Calculated properties

HSE06 hybrid DFT run on ZrGe₄SiN₈ (R3m), neutral nitrogen monovacancy (next to 3 Ge and 1 Si), 28 atoms per supercell, pure elements as reference (remark: doubtful: it includes the strain energy of another functional's geometry) finished: formation energy = 3.4 eV
r2SCAN meta-GGA run on Sr₂Mn₂O₅ (Pbam), lead dopant on a manganese site, 1-in-8 replacement (remark: not the ground state) finished: substitution energy = 3.7 eV
DFT (PBEsol) run on KFeAgF₆ (C2) finished: net magnetic moment = 0.4 μB/atom
DFT (PBEsol) run on CaZn₂GaAl (Imm2) finished: density of states within about 0.2 eV of the Fermi level = 0.358 states/eV per atom
HSEsol run on ordered Cd₀.₈Hg₀.₂Se₀.₄Te₀.₆ (R3m) finished: theoretical smallest direct gap = 0.595 eV, hole mass (harmonic mean over directions) = 0.177 m_e
WC run on Mg₆Y₂Zr (112̄0) (P6/mmm), 8.9 Å thick layer finished: density of states within about 0.2 eV of the Fermi level = 1.212 states/eV per atom
r2SCAN meta-GGA run on Si₂CGe (Pm), neutral silicon monovacancy (site 8 of 8), cell size N_atoms = 32 finished: largest shift of a host atom = 1.940 Å
vdW-DF3-opt1 run on SrCaHgP₂ (010) (Cmc2₁), 8.3 Å thick layer finished: theoretical smallest direct gap = 0.473 eV
DFT (PBEsol) run on Pt₂Pd₃Cu (101) (P4/mmm), 10.7 Å thick layer finished: density of states within about 0.2 eV of the Fermi level = 1.562 states/eV per atom
DFT (PBEsol) run on VRu₄Ge₃ (100) (I4/mmm), 4.2 Å thick layer finished: work function = 4.9 eV
r²SCAN+rVV10 run on Ti3NbRu4 (P4/mmm) finished: formation energy = -0.7 eV/atom
r²SCAN+SOC run on Sc4AsSb2Bi (P2/m), neutral Sb vacancy (site 2 of 2), 32-atom cell, from the pure elements (remark: doubtful: it includes the strain energy of another functional's geometry) finished: formation energy = 3.2 eV
DFT (PBEsol) run on ordered MgZr₀.₂₅Ti₀.₇₅O₃ (P1̄) finished: mean electronic relative permittivity = 5.752, long-wavelength refractive index (mean over directions) = 2.398
r2SCAN meta-GGA run on SrCuCrS₃ (P2₁/m), neutral native copper interstitial, 24 atoms per supercell, pure elements as reference finished: formation energy = 1.6 eV
BEEF-vdW run on Ca4AgAu3Pb8 (I-42m) (remark: doubtful: it includes the strain energy of another functional's geometry) finished: formation energy = -0.3 eV/atom
HSE06 hybrid DFT run on Ca₃MgSO₃ (Amm2) finished: theoretical band gap = 4.3 eV
OFR2 run on SrAu₂Al₂ (P4/nmm), neutral aluminum-on-gold antisite defect (5-fold site), 40 atoms per supercell, pure elements as reference (remark: doubtful: it includes the strain energy of another functional's geometry) finished: formation energy = 1.0 eV
HSE06 hybrid DFT run on ordered Cd₀.₈Hg₀.₂S₀.₈Se₀.₂ (Imm2) finished: volume = 26 Å³/atom
HSE06 hybrid DFT run on Nb₂IrSi₂ (100) (P4/mbm), 9.2 Å thick layer (remark: doubtful: it includes the strain energy of another functional's geometry) finished: surface energy = 2.6 J/m2
r2SCAN meta-GGA run on ScAu, (110) slab, thickness ≈ 14 Å, Li substituted for the outermost Sc finished: work function = 3.5 eV
DFT (PBEsol) run on C54 TiSi2 (Fddd), Rh substituting for Ti, 25% Rh finished: density of states within about 0.4 eV of the Fermi level = 0.388 states/eV per atom
SevenNet-0 (machine-learned potential) run on ZrMnRh₂ (110) (Fm3̄m), 6.6 Å thick layer finished: surface energy = 1.5 J/m2
r2SCAN meta-GGA run on Mg₂Ir₅GaB₂ (P4/mbm) finished: lattice constant a = 9.404 Å, lattice constant c = 2.923 Å
PET-OMAD-S (machine-learned potential) run on Sc₂Rh₄ZnGa (P4/mmm), neutral rhodium-on-gallium antisite defect, 32 atoms per supercell, pure elements as reference finished: formation energy = 2.7 eV